Compound & Space group & Functional & Computed minimum direct band gap [eV] & Computed band gap with SOC [eV] \\
\hline
C$_{8}$H$_{12}$N$_{2}$O$_{6}$ & P2$_{1}$/c & HSE06 hybrid DFT & 4.04 & 4.04 \\